Calculated properties

CuVO₄ in Imma | r2SCAN+rVV10 | mh* along b: 0.90 m_0 | a-axis hole mass mh,a: 2.3 m_0 | effective mass of holes in the c direction: 19 m_0
RbKFeO₃ in P-1 | r2SCAN+U | a-axis hole mass mh,a: 2.6 m_0